HISS predicts that the Al-for-In substitution with H introduced near the bixbyite In2O3(001)/amorphous Al2O3 heterointerface (at a depth of 6.6 Å from interface 1 in bixbyite In2O3) (remark: one site in one model; a metastable level in HSE06; involves a charge at which the stack's own anions bond to each other; its depth differs with its charge; the same calculation in HSE06 missed its lab check) has a transition level above valence band of bixbyite In2O3 (+3/+2) of 1.97 eV.